* ordered Zn$_{0.5}$Cd$_{0.5}$SiO$_3$ (space group Cm): GGA-PBEsol energy of mixing from ZnSiO3 and CdSiO3 in the C2/m structure 4.401 meV/atom